Relaxed structures from a DFT study of the gas-phase protolysis Sb(N(CH3)2)3 + HI → Sb(N(CH3)2)2I + HN(CH3)2

They can include metastable forms and fragments. Learned potentials proposed many of the starting structures.

A free molecule (4 C, 12 H, 1 I, 2 N and 1 Sb atoms, singlet), relaxed in ωB97X-D3(BJ):
20
pbc="F F F"
Sb 0.81 0.948 -0.787
C 1.418 -1.562 -2.101
H 1.899 -0.83 -2.773
H 0.996 -2.364 -2.731
H 2.209 -2.002 -1.462
N 0.364 -0.925 -1.329
C -0.314 -1.84 -0.431
H 0.354 -2.238 0.36
H -0.7 -2.7 -1.007
H -1.17 -1.34 0.042
C -0.629 0.633 1.882
H -1.664 0.479 2.239
H -0.105 1.275 2.616
H -0.121 -0.34 1.878
N -0.643 1.222 0.555
C -1.256 2.542 0.54
H -1.204 2.986 -0.467
H -0.776 3.245 1.25
H -2.325 2.47 0.811
I 2.857 0.342 0.915

The products' complex (6 C, 19 H, 1 I, 3 N and 1 Sb atoms, singlet), relaxed in ωB97X-D3(BJ):
30
pbc="F F F"
Sb -0.441 0.602 0.306
C 1.525 -1.724 -0.116
H 1.624 -2.757 0.268
H 1.921 -1.728 -1.154
H 2.171 -1.085 0.502
N 0.153 -1.291 -0.028
C -0.779 -2.136 -0.747
H -1.809 -1.768 -0.616
H -0.75 -3.17 -0.354
H -0.565 -2.19 -1.835
C -2.873 0.981 1.926
H -2.578 1.477 2.873
H -3.879 0.547 2.075
H -2.964 1.762 1.151
N -1.926 -0.036 1.512
C -1.715 -1.057 2.517
H -1.38 -0.626 3.482
H -0.945 -1.763 2.173
H -2.648 -1.621 2.703
C 1.22 0.785 -2.646
H 1.13 -0.31 -2.68
H 0.214 1.212 -2.799
H 1.86 1.117 -3.486
N 1.717 1.202 -1.342
C 1.914 2.643 -1.238
H 2.568 3.05 -2.033
H 2.344 2.884 -0.256
H 0.935 3.145 -1.312
I 1.386 1.143 2.263
H 2.57 0.711 -1.108
